Computed values

Calculations on Bi3NbO5 (space group P-1) with r²SCAN+rVV10 yield a cell volume per atom of 17.9 Å^3/atom.
Calculations on FeBSe3 (space group C2/m) with r2SCAN yield a cell volume per atom of 19.4 Å^3/atom.